Computed values

Within DFT-PBE, ordered Ta0.5Nb0.5C in P4/mmm is found to have an incompressibility of 314 GPa. CoRuMoW in Pmmm was studied in PET-OMat-S (machine-learned potential), where its incompressibility equals 264 GPa.